DFT results

Crystal & Space group & Case & Functional & Remark & Result & observed \\
\hline
Hf3N4 & R-3m & (11-20) surface, 6.8 Å film & DFT-HSE06 & - & calculated band gap 2.22 eV & bulk Hf3N4 (cubic Th3P4 type, I-43d): band gap = 1.8 eV (nearly direct; spectroscopy combined with theory, soft X-ray spectroscopy) \\
Ag2HgSiS4 & Pmn21 & - & DFT-r2SCAN & - & average volume per atom 22.4 Å^3/atom & - \\
Ca5Pb3 & P63/mcm & In substituting for Pb, 1 in 12 & DFT-HSE06 & doubtful & ΔE_sub 0.31 eV & - \\
NaO8Rb3Ru2 & P-3m1, #164 & - & DFT-r2SCAN & - & maximum local spin moment 0.904 μ_B & - \\
HfNiRuSi2 & I-4m2, #119 & neutral Ni antisite on the Hf site, 25-atom cell, chemical potentials of the pure elements & DFT-HSE06 & doubtful: it includes the strain energy of another functional's geometry & formation enthalpy 3.04 eV & - \\
Ba3O9Ta2Ti & P-3m1, #164 & - & SevenNet-0 (machine-learned potential) & - & bulk modulus K 155 GPa & - \\
C3Hf2Ta2 & C2/m, #12 & - & DFT-r2SCAN & - & average DOS within approximately ±0.4 eV of the Fermi level 0.275 states/eV per atom & - \\
CaNi4Si6 & I-42m & (001) surface, 8.4 Å film & DFT-HSE06 & doubtful & average DOS within approximately ±0.2 eV of the Fermi level 0.242 states/eV per atom & - \\
GeSe4Sr2 & Ama2, #40 & - & PET-OMAD-S (machine-learned potential) & - & ΔEf -1.31 eV per atom & - \\
MgTiPdIn & P4mm & Cd substituting for In, 1 in 8 & DFT-PBEsol & - & average DOS within approximately ±0.4 eV of the Fermi level 0.791 states/eV per atom & - \\
As3Ga4In4Sb5 & Pmm2, #25 & neutral Sb vacancy (site 5 of 5), 32-atom cell, chemical potentials of the pure elements & WC & doubtful: it includes the strain energy of another functional's geometry & formation enthalpy 2.12 eV & - \\
Hf5In3 & Cmmm & neutral B interstitial, 32-atom cell & DFT-r2SCAN & - & average DOS within approximately ±0.4 eV of the Fermi level 0.709 states/eV per atom & - \\